Within PBE0-D3(BJ)//ωB97X-D3(BJ), the loss of Cl⁻ from NiFCl on gas-phase electron attachment to leave neutral NiF (remark: not checked against measurements) is found to have a 0 K thermochemical threshold energy of 0.77 eV. the third transition state in the aqueous cleavage of the Si-O bond of SiF3-OB(OH)2 (a cluster model of borosilicate glass) by water (3 further explicit waters, in pure water, associative path; at this point: H transfer) was studied in ωB97M-V/SMD//B3LYP-D4, where its Wiberg bond order (WBO) of the silicon–oxygen bond to the leaving group equals 0.41, its charge of the central Si in Knizia's intrinsic atomic orbital scheme equals 2.03 e and its charge of the departing O atom in the intrinsic atomic orbital basis equals -0.77 e.